Simulation summary

According to rev-vdW-DF2, Al(C2H5) adsorbed on Al/Cu-terminated θ-CuAl2(101) has a smallest bond length between Al of the adsorbate and Cu of the surface of 2.52 angstrom, a d<sub>min</sub>(Al_ads-Al_surf) of 2.77 angstrom, an Al–C bond length in the adsorbate of 1.99 angstrom, a C–H bond length in the adsorbate of 1.10 angstrom and an internal C-C bond length of the adsorbate of 1.53 angstrom.

According to rev-vdW-DF2, AlH(CH<sub>3</sub>)Cl* on Al/Cu-terminated η2-CuAl(001), Miller indices in the b < c < a setting has a smallest bond length between Al of the adsorbate and Cu of the surface of 2.46 angstrom, a d<sub>min</sub>(Al_ads-Al_surf) of 2.71 angstrom, a smallest bond length between Cl of the adsorbate and Al of the surface of 2.38 angstrom, a smallest bond length between H of the adsorbate and Al of the surface of 1.72 angstrom, an Al–C bond length in the adsorbate of 1.96 angstrom and a C–H bond length in the adsorbate of 1.10 angstrom.